Computed values

rhombohedral Y₂Co₂Zn₁₅ (R3̄m, #166) / DFT (r2SCAN) / partial DOS of Y 4d states at EF per eV and Y atom 0.77 / partial DOS of Co 3d states at EF per eV and Co atom 0.73 / partial DOS of Zn 3d states at EF per eV and Zn atom 0.008